Calculated properties

hybrid DFT (HSE06) run on In4As3Sb (P-4m2), substitutional tin on the arsenic site (site 2 of 2), site fraction 1/12 (remark: doubtful: the moment doesn't fit the electron count, so bands are partly filled on this k-mesh) finished: computed electronic gap between occupied and empty levels = 0.000 eV, total spin moment ms of the cell = 0.505 Bohr magnetons, maximum local spin moment = 0.108 Bohr magnetons
DFT-PBEsol run on corundum-type In2O3 (R-3c), substitutional gold on the indium site, doped with 25% gold finished: computed electronic gap between occupied and empty levels = 0.000 eV
DFT (LDA) run on InGa4Al2P7 (R3m), neutral phosphorus vacancy (site 1 of 7), 42-atom simulation cell finished: computed electronic gap between occupied and empty levels = 0.000 eV
DFT (LDA) run on Cu2CdGeS2Se2 (C2), substitutional zinc on the cadmium site, site fraction 1/4 finished: computed electronic gap between occupied and empty levels = 0.130 eV
hybrid DFT (HSE06) run on Ga4Al3As6Sb (R3m), substitutional germanium on the gallium site (site 1 of 4), site fraction 1/12 finished: computed electronic gap between occupied and empty levels = 0.000 eV
hybrid DFT (HSE06) run on Y2C3N6 (C2/m), Er substituting for Y, 25% Er finished: computed electronic gap between occupied and empty levels = 3.531 eV, total spin moment ms of the cell = 3 Bohr magnetons, maximum local spin moment = 2.976 Bohr magnetons
TASK run on Mo4SSe2Te5 (Cm), substitutional nitrogen on the selenium site (site 2 of 2), site fraction 1/4 finished: computed electronic gap between occupied and empty levels = 0.000 eV
GFN1-xTB (tight binding) run on Ge5Si (P21), neutral germanium vacancy (site 2 of 5), 24-atom simulation cell finished: computed electronic gap between occupied and empty levels = 0.000 eV
HSE06+D3(BJ) run on TiSe5 (Cmcm), substitutional tellurium on the selenium site (3-fold site), doped with 10% tellurium (remark: doubtful: the k-points may have missed a band edge, or a crossing of bands) finished: computed electronic gap between occupied and empty levels = 0.072 eV
DFT (r2SCAN) run on Cd5InHg2Zn4S12 (Cm), pair in the close arrangement finished: computed electronic gap between occupied and empty levels = 0.000 eV
DD-r2SCANH run on wolframite-type MgWO4, substitutional manganese on the tungsten site, site fraction 1/4 finished: computed electronic gap between occupied and empty levels = 2.946 eV, total spin moment ms of the cell = 1 Bohr magnetons, maximum local spin moment = 2.282 Bohr magnetons
DFT (r2SCAN) run on chalcopyrite CdGeAs2, substitutional antimony on the arsenic site, site fraction 1/16 finished: computed electronic gap between occupied and empty levels = 0.054 eV
r2SCAN+rVV10 run on ZrSe2 (P63mc), substitutional antimony on the selenium site (site 2 of 2), site fraction 1/16 finished: computed electronic gap between occupied and empty levels = 0.000 eV
hybrid DFT (HSE06) run on laitakarite (Bi4Se3), substitutional tungsten on the bismuth site (3-fold site), site fraction 1/16 finished: computed electronic gap between occupied and empty levels = 0.000 eV, total spin moment ms of the cell = 3 Bohr magnetons, maximum local spin moment = 2.261 Bohr magnetons
hybrid DFT (HSE06) run on YO (R-3m), neutral yttrium vacancy (6-fold site), 28-atom simulation cell finished: computed electronic gap between occupied and empty levels = 0.000 eV
r2SCAN+D3(BJ)-ATM run on In3Ga5N8 (Pm), neutral native nitrogen interstitial, 32-atom simulation cell finished: computed electronic gap between occupied and empty levels = 0.438 eV
DD-r2SCANH run on SrCaCu2F8 (I-4) finished: computed electronic gap between occupied and empty levels = 9.060 eV, maximum local spin moment = 0.886 Bohr magnetons
DFT (LDA) run on Ge7S3SeTe3 (P1), neutral Se vacancy, 70-atom cell finished: computed electronic gap between occupied and empty levels = 0.000 eV
DFT-PBEsol run on Cd25Fe2S27 (R3m), long dopant–dopant distance (remark: doubtful: the moment doesn't fit the electron count, so bands are partly filled on this k-mesh) finished: computed electronic gap between occupied and empty levels = 0.000 eV
hybrid DFT (HSE06) run on Ga5AlAs4Sb2 (Pmm2), neutral arsenic vacancy (site 2 of 4), 24-atom simulation cell finished: computed electronic gap between occupied and empty levels = 0.000 eV
DFT (LDA) run on antiperovskite Sr3SnO (Pm-3m) finished: computed electronic gap between occupied and empty levels = 0.000 eV
DFT (r2SCAN) run on SnS2 (I41/amd), substitutional sodium on the tin site, site fraction 1/8 finished: computed electronic gap between occupied and empty levels = 0.000 eV
hybrid DFT (HSE06) run on Ag2CdGeS4 (Pmn21), substitutional rhenium on the germanium site, site fraction 1/4 finished: computed electronic gap between occupied and empty levels = 0.870 eV, total spin moment ms of the cell = 1 Bohr magnetons, maximum local spin moment = 0.548 Bohr magnetons
DFT (LDA) run on perovskite KVF3, substitutional barium on the potassium site, site fraction 1/8 (remark: not the ground state) finished: computed electronic gap between occupied and empty levels = 0.000 eV